Simulation summary

Pd2RhSn [P4/mmm] | DFT (r2SCAN) | interband ε2 (3 eV) 17 | interband ε2 (5 eV) 5.8